DFT results

Formula; Case; Method; Remark; Electronic reaction energy [eV]; Reaction free energy with each gas at 1 bar (200 °C) [eV]; Reaction free energy with each gas at 1 bar (300 °C) [eV]; Reaction free energy with each gas at 1 bar (400 °C) [eV]
reaction TiBr4(g) + 8 SiH2I2(g) → TiSi2(s) + 4 SiI4(g) + 2 SiBr2(g) + 8 H2(g), per TiBr4 consumed; -; r2SCAN+rVV10//rev-vdW-DF2; this method missed its lab check, putting depositions too far uphill; 3.46; 1.03; 0.59; 0.14
reaction Ti(CH3)2Cp2(g) + SiH4(g) → TiSi(s) + 16/7 CpH(g) + 2 H2(g) + 4/7 CH4(g); -; RPBE//rev-vdW-DF2; this method missed its lab check, putting depositions too far uphill; 0.04; -1.89; -2.25; -2.62
the reaction 1/2 [ScCl3]2(g) + 4 SiH3N(CH3)2(g) → ScSi(s) + 4 CH3NCH2(g) + 3 SiH3Cl(g) + 7/2 H2(g); -; r2SCAN+rVV10//rev-vdW-DF2; this method missed its lab check, putting depositions too far uphill; 7.80; 3.32; 2.55; 1.78
net deposition reaction ZrCl4 (g) + 2 SiH3CH3 (g) -> ZrSi2 (s) + 2 CH4 (g) + 4 HCl (g); -; optB88-vdW//rev-vdW-DF2; this method missed its lab check, putting depositions too far uphill; 3.17; 1.69; 1.38; 1.07
reaction 2 MoCl5(g) + 5/2 N2H4(g) → Mo2N(s) + 2 N2(g) + 10 HCl(g); -; rev-vdW-DF2; this method missed its lab check, putting depositions too far uphill; -0.33; -6.15; -7.11; -8.09
reaction Ni(tmeda)Cl2(g) + BH3(g) → Ni(s) + BHCl2(g) + 2 C2H2(g) + 2 HCN(g) + 6 H2(g); tmeda: tetramethylethylenediamine; rev-vdW-DF2; this method missed its lab check, putting depositions too far uphill; 8.55; 0.67; -0.65; -1.98
reaction Rh(EtCp)(chd)(g) + 14 H2O(g) → Rh(s) + C6H6(g) + 7 CO2(g) + 39/2 H2(g); chd: 1,3-cyclohexadiene; optB88-vdW//rev-vdW-DF2; this method missed its lab check, putting depositions too far uphill; 5.66; -4.39; -5.76; -7.18
the reaction Ir(acac)3(g) + 3/4 CH3OH(g) → Ir(s) + 3 Hacac(g) + 3/4 CO(g); Hacac: acetylacetone (enol), acac: acetylacetonate; r2SCAN+rVV10//rev-vdW-DF2; this method missed its lab check, putting depositions too far uphill; 0.09; -1.88; -2.24; -2.60
the reaction 2 Ni(acac)2(g) + 7 Al(CH3)3(g) → Ni2Al3(s) + 4 Al(acac)(CH3)2(g) + 13/4 C2H4(g) + 13/2 CH4(g); acac: acetylacetonate; optB88-vdW//rev-vdW-DF2; this method missed its lab check, putting depositions too far uphill; -12.80; -14.11; -14.41; -14.69
reaction TaCp(CO)4(g) + 2 SiH4(g) → TaSi2(s) + 5/2 C2H4(g) + 4 CO(g) + 3/2 H2(g); -; RPBE//rev-vdW-DF2; this method missed its lab check, putting depositions too far uphill; 1.58; -1.82; -2.52; -3.22
reaction HfCpCl3(g) + SiH3CH3(g) → HfSi(s) + 8/7 CpH(g) + 2/7 CH4(g) + 3 HCl(g); -; optB88-vdW//rev-vdW-DF2; this method missed its lab check, putting depositions too far uphill; 4.76; 3.28; 3.00; 2.71
reaction 7.17 W(s) + W(CO)6(g) → 0.1277 W17O47(s) + 6 WC(s); -; RPBE//rev-vdW-DF2; this method missed its lab check, putting depositions too far uphill; -7.75; -5.95; -5.54; -5.13
the reaction Ru(dmpd)2(g) + CH3OH(g) → Ru(s) + 2 Hdmpd(g) + HCHO(g); Hdmpd: 2,4-dimethyl-1,3-pentadiene, dmpd: 2,4-dimethylpentadienyl; rev-vdW-DF2; this method missed its lab check, putting depositions too far uphill; -0.06; -1.33; -1.57; -1.81
the reaction CoH(PF3)4(g) + 2/3 Si3H8(g) → CoSi2(s) + 4 PF3(g) + 19/6 H2(g); -; RPBE//rev-vdW-DF2; this method missed its lab check, putting depositions too far uphill; 0.04; -3.83; -4.55; -5.26
reaction Ni(iPr-amd)2(g) + 1/2 [AlCl3]2(g) + 1/2 H2(g) → NiAl(s) + 2 CH3CH(CH3)NC(CH3)NC(CH3)CH3(g) + 3 HCl(g); iPr-amd: N,N'-diisopropylacetamidinate; r2SCAN+rVV10//rev-vdW-DF2; this method missed its lab check, putting depositions too far uphill; 3.56; 0.81; 0.30; -0.19
reaction MoCl5(g) + H2(g) + NH3(g) → MoN(s) + 5 HCl(g); -; optB88-vdW//rev-vdW-DF2; this method missed its lab check, putting depositions too far uphill; 0.65; -0.78; -1.02; -1.25
reaction 2/11 Co(s) + Zn(C2H5)2(g) → 1/11 Co2Zn11(s) + 3/2 C(s) + 5/2 CH4(g); -; r2SCAN+rVV10//rev-vdW-DF2; this method missed its lab check, putting depositions too far uphill; -2.57; -3.33; -3.47; -3.60
reaction WBr5(g) + 5/2 chd(g) → W(s) + 5/2 C6H6(g) + 5 HBr(g); chd: 1,3-cyclohexadiene; rev-vdW-DF2; this method missed its lab check, putting depositions too far uphill; 0.44; -2.51; -3.01; -3.51
the reaction Cu(P(CH3)3)(acac)(g) + 7/4 O2(g) → Cu(s) + CH3C(O)CHCO(g) + P(CH3)3(g) + CO2(g) + 3/2 H2O(g); acac: acetylacetonate; optB88-vdW//rev-vdW-DF2; this method missed its lab check, putting depositions too far uphill; -5.79; -7.13; -7.39; -7.65
reaction Cu(hfac)2(g) + 2 Al(C2H5)3(g) → CuAl2(s) + 3/2 CF3CHCHC(CF3)O(g) + 6 C2H4(g) + 5/2 CO(g) + H2(g) + 3 HF(g); hfac: hexafluoroacetylacetonate; RPBE//rev-vdW-DF2; this method missed its lab check, putting depositions too far uphill; 3.71; -4.89; -6.50; -8.10
reaction Cu(hfac)2(g) + Al(CH3)3(g) → CuAl(s) + 7/4 Hhfac(g) + 3/4 CH3CCH(g) + 3/2 CH3F(g) + 1/2 CO(g); Hhfac: hexafluoroacetylacetone (enol), hfac: hexafluoroacetylacetonate; optB88-vdW//rev-vdW-DF2; this method missed its lab check, putting depositions too far uphill; 0.99; -0.78; -1.13; -1.48
reaction MoOCl4(g) + 3 SiH3N(CH3)2(g) → MoSi2(s) + SiCl4(g) + 3 CH3NCH2(g) + 5 H2(g) + H2O(g); -; optB88-vdW//rev-vdW-DF2; this method missed its lab check, putting depositions too far uphill; 0.93; -2.97; -3.68; -4.39
reaction Pt(acac)2(g) → Pt(s) + 3 C2H4(g) + 4 CO(g) + H2(g); acac: acetylacetonate; r2SCAN+rVV10//rev-vdW-DF2; this method missed its lab check, putting depositions too far uphill; 6.39; 0.45; -0.63; -1.71
reaction 11/4 Hf(N(CH3)2)4(g) + 1/2 Si2Cl6(g) → Hf2Si(s) + 3/4 HfCl4(g) + 11 CH3NCH2(g) + 11/2 H2(g); -; rev-vdW-DF2; this method missed its lab check, putting depositions too far uphill; 14.21; 2.96; 1.00; -0.96
reaction Ni(EtCp)2(g) + SiH4(g) → NiSi(s) + EtCpH(g) + cyclo[C(CHCH3)CHCHCHCH](g) + 2 H2(g); EtCpH: 1-ethylcyclopentadiene; optB88-vdW//rev-vdW-DF2; this method missed its lab check, putting depositions too far uphill; -0.79; -2.15; -2.40; -2.65
MoF6/SiH4 process for Mo, MoF6(g) + 3 SiH4(g) → Mo(s) + 3 SiF2(g) + 6 H2(g); -; rev-vdW-DF2; this method missed its lab check, putting depositions too far uphill; -1.85; -5.39; -6.06; -6.74
reaction 6 [AlH(CH3)2]2(g) + 1/2 [ScBr3]2(g) → Al3Sc(s) + 6 Al(CH3)3(g) + 3 Al(CH3)2Br(g) + 6 H2(g); -; r2SCAN+rVV10//rev-vdW-DF2; this method missed its lab check, putting depositions too far uphill; 4.41; -1.77; -2.95; -4.13
the reaction 9 Cu(dmap)2(g) + 18 [Al(CH3)2Cl]2(g) → Cu9Al4(s) + 18 Al(dmap)Cl2(g) + 14 Al(CH3)3(g) + 30 CH3(g); dmap: 1-dimethylamino-2-propoxide; RPBE//rev-vdW-DF2; this method missed its lab check, putting depositions too far uphill; 25.72; -2.40; -7.56; -12.66
reaction Co(Me-amd)2(g) → Co(s) + C2H4(g) + C2H2(g) + 4 HCN(g) + 4 H2(g); Me-amd: N,N'-dimethylacetamidinate; RPBE//rev-vdW-DF2; this method missed its lab check, putting depositions too far uphill; 7.52; 0.22; -1.03; -2.29
the reaction 0.1071 Mo5Si3(s) + SiH3Cl(g) → 0.5357 MoSi2(s) + 1/4 SiCl4(g) + 3/2 H2(g); -; r2SCAN+rVV10//rev-vdW-DF2; not checked against measurements; -0.62; -0.92; -0.98; -1.04
reaction 3 Ni(tmeda)Cl2(g) + 7 AlI3(g) → Ni3Al(s) + 6 AlClI2(g) + 3 tmeda(g) + 9/2 I2(g); tmeda: tetramethylethylenediamine; optB88-vdW//rev-vdW-DF2; this method missed its lab check, putting depositions too far uphill; 2.91; -0.34; -0.94; -1.54
reaction Al(CH3CH(CH2)CH3)3(g) + Ru(tmm)(CO)3(g) → RuAl(s) + 3 CH3C(CH2)CH3(g) + 4/3 CH3CCH(g) + 3 CO(g) + 11/6 H2(g); tmm: trimethylenemethane; optB88-vdW//rev-vdW-DF2; this method missed its lab check, putting depositions too far uphill; 5.24; -0.64; -1.71; -2.78